DFT results

Task: estimate the DFT-PBEsol result for a Zn atom occupying a Mo lattice site in hexagonal MoMgN2 in P63/mmc, No. 194 (1/8 substitution) (remark: doubtful).
Answer: net μ_spin per cell 0.336 μB and largest atomic spin magnetic moment 0.035 μB

Task: estimate the DFT-HSE06 result for Ag substituting for Mg in Mg2Sn2P3As in C2 (1 in 12).
Answer: theoretical width of the largest electronic gap close to EF 1.583 eV and theoretical energy of the lowest unoccupied state relative to the highest occupied state 0.000 eV

Task: estimate the HISS result for trigonal Sn4NbS6Se4 in P3m1, No. 156.
Answer: electronic DOS in a window of about ±0.4 eV centered on the Fermi energy 0.129 states/eV per atom

Q: What does DFT-HSE06 give for a Zr atom occupying a vanadium lattice site in hexagonal V2CS in P63/mmc, No. 194 (1/16 substitution)?
A: The ΔE_sub is -0.6 eV.

Task: estimate the PBEsol+DMFT result for a Fe atom occupying a Ni lattice site in η-Ni2Ti4O (1/8 substitution).
Answer: largest persistent d-electron local moment in the paramagnet 0.398 μB and maximum short-time (τ = 0) d-shell moment 1.859 μB

Q: What does MACE-MPA-0 (machine-learned potential) give for monoclinic MnMo2V6 in C2/m, No. 12?
A: The K0 is 217 GPa.

Q: What does DFT-HSE06 give for the (100) surface of YMn2Si2 in I4/mmm (5.8 Å film)?
A: The net magnetic moment μ is 1.4 μB/atom.

Task: estimate the HISS result for the (010) surface of monoclinic TiInTlF6 in Cm, No. 8 (d_slab = 9.1 Å).
Answer: EA 3.4 eV

Q: What does DFT-PBEsol give for the (001) surface of orthorhombic ZnCo6Ti5 in Immm, No. 71 (d_slab = 18.6 Å)?
A: The mean nearest-neighbour (NN) spacing is 2.456 Å, the vertical distance between the film's topmost and bottommost nuclei is 16.77 Å and the shortest nearest-neighbor distance is 2.312 Å.

Q: What does DFT-PBEsol give for monoclinic Bi7Ba4Sb in P2/m, No. 10?
A: The electronic DOS in a window of about ±0.4 eV centered on the Fermi energy is 0.522 states/eV per atom and the formation energy referenced to the Fd-3m phases of BaBi2 and BaSb2 is 1.449 meV per atom.

Q: What does DFT-PBEsol give for Rh4NiIn5 in P4/mmm?
A: The electronic DOS in a window of about ±0.2 eV centered on the Fermi energy is 0.441 states/eV per atom.

Q: What does DFT-r2SCAN give for a Zr atom occupying an Y lattice site (next to 6 N and 2 O) in orthorhombic TaYN2O in Pmc21, No. 26 (1/8 substitution)?
A: The lattice parameter along the a axis is 7.855 Å, the b is 5.486 Å, the lattice parameter c is 5.665 Å, the average distance from the dopant site to its 8 nearest neighbors is 2.434 Å and the per-atom volume change ΔV/V0 is -0.883 %.

Task: estimate the r2SCAN+D3(BJ) result for a sheet of In3GaSe4 in Pm (2 layers) (remark: doubtful).
Answer: directionally averaged hole effective mass (harmonic mean) 3.205 mₑ

Q: What does DFT-r2SCAN give for a neutral Au monovacancy (next to 8 Au and 6 Mg) in monoclinic SnAu4Mg2 in C2/m, No. 12 (42-atom supercell)?
A: The mean outward relaxation of the nearest neighbours around the defect is -0.107 Å and the displacement d_max of the most displaced host atom is 0.699 Å.

Task: estimate the DFT-r2SCAN result for the (10-10) surface of LiGaPb2O6 in P-31m (18.7 Å film).
Answer: VBM depth below vacuum 6.6 eV

Task: estimate the r2SCAN+D3(BJ) result for the (010) surface of orthorhombic SnIn2TeO8 in Cmmm, No. 65 (d_slab = 3.5 Å).
Answer: specific surface energy 1.0 J m⁻²

Q: What does r2SCAN+rVV10 give for the (10-10) surface of CrRu3 in P63/mmc (11.5 Å film) (remark: doubtful: the cells may be in different spin or electronic states, so their differences needn't come from the stated change)?
A: The WF is 4.8 eV.

Task: estimate the sX-LDA result for the (11-20) surface of rhombohedral BiCsSTe in R3m, No. 160 (d_slab = 8.7 Å).
Answer: EA 2.5 eV

Q: What does DFT-HSE06 give for a neutral O monovacancy (site 1 of 6) in monoclinic HfSc6MgO12 in C2, No. 5 (pure-element reservoirs, 40-atom supercell)?
A: The energy of formation is 6.6 eV.

Task: estimate the WC result for the (010) surface of orthorhombic Sn5Ag in Cmmm, No. 65 (d_slab = 7.3 Å) (remark: doubtful: it includes the strain energy of another functional's geometry).
Answer: specific surface energy 0.4 J m⁻²

Task: estimate the DFT-PBEsol result for a thin (010)-oriented layer of Zn2ZrSc (~14 Å slab cut parallel to {110} of the cubic parent structure, with Li occupying the outermost Sc sites).
Answer: theoretical energy band gap 0.0 eV

Task: estimate the DFT-HSE06 result for Cr2AgS4 in C2/m.
Answer: electronic DOS in a window of about ±0.2 eV centered on the Fermi energy 0.273 states/eV per atom, spin polarisation in the vicinity of the Fermi level 57.95 % and largest atomic spin magnetic moment 2.925 μB

Task: estimate the DFT-HSE06 result for a N atom occupying an O lattice site (site 5 of 7) in triclinic V2SrP4O14 in P-1, No. 2 (1/28 substitution) (remark: doubtful).
Answer: theoretical width of the largest electronic gap close to EF 3.154 eV

Task: estimate the DFT (LDA) result for Cu substituting for Au (site 2 of 2) in Au in C2/m (1 in 27) (remark: doubtful: it includes the strain energy of another functional's geometry).
Answer: ΔE_sub 0.1 eV

Q: What does DFT-r2SCAN give for the (110) surface of tetragonal Sn2CaS3 in I4/mmm, No. 139 (d_slab = 8.6 Å) (remark: doubtful: the reference from which the result counts may be unsound)?
A: The specific surface energy is 0.3 J m⁻².

Task: estimate the DFT-r2SCAN result for a Si atom occupying a Ge lattice site (site 2 of 3) in hexagonal Cr6HoGe6 in P6/mmm, No. 191 (5.56% Si-doped).
Answer: spin polarisation in the vicinity of the Fermi level -10.67 %, net μ_spin per cell 10.69 μB and largest atomic spin magnetic moment 3.861 μB

Task: estimate the r2SCAN+rVV10 result for a Sb atom occupying a Se lattice site (site 1 of 3) in monoclinic Ge4SSe3 in P21, No. 4 (1/12 substitution).
Answer: lattice parameter along the a axis 7.509 Å, b 4.484 Å, lattice parameter c 11.61 Å, average distance from the dopant site to its 3 nearest neighbors 2.711 Å and per-atom volume change ΔV/V0 0.398 %

Q: What does DFT-r2SCAN give for Hf substituting for Ti in Zr3TiWSi3 in P-6c2 (1 in 4)?
A: The lattice parameter along the a axis is 7.775 Å, the lattice parameter c is 5.305 Å, the average distance from the dopant site to its 8 nearest neighbors is 2.750 Å and the per-atom volume change ΔV/V0 is 0.943 %.

Q: What does optB88-vdW give for the (11-20) surface of rhombohedral ZnCuPt2 in R-3m, No. 166 (d_slab = 8.3 Å)?
A: The electronic DOS in a window of about ±0.2 eV centered on the Fermi energy is 0.541 states/eV per atom.

Q: What does BEEF-vdW give for the (10-10) surface of hexagonal Cu6Ba2P3 in P-62m, No. 189 (d_slab = 6.7 Å)?
A: The theoretical energy band gap is 0.0 eV.

Q: What does DFT-PBEsol give for a neutral Ge-on-Pd antisite in HfPdGe in P63mc (36-atom cell)?
A: The electronic DOS in a window of about ±0.4 eV centered on the Fermi energy is 0.337 states/eV per atom.

Task: estimate the DFT-r2SCAN result for monoclinic Zn2Si2PSb2As in C2, No. 5 (remark: doubtful: it includes the strain energy of another functional's geometry).
Answer: E_f -0.1 eV per atom